At the HSE06 with spin–orbit coupling level, BaYAuSe₃ [Cmcm, no. 63] shows a undoped Seebeck coefficient (a, 900 K) of -154 μV/K.